First-principles data

compound & system & theory & remark & reaction energy per molecule, averaged over the layer [eV] & reaction energy for returning the most weakly bound molecule to the layer [eV] \\
\hline
β-Si3N4(0001) surface with OH and NH densities of 6.0 and 6.0 nm⁻², respectively & full inhibitor layer of (dimethylamino)trimethylsilane (bound by SiMe3(NMe2) + H* → SiC3H9* + C2H7N), in-plane cell area 1.50 nm², areal density of 2.0 molecules/nm² & r2SCAN+rVV10 & this method missed its lab check on layers' densities and losses; the slab has a lower form & -1.03 & -1.18 \\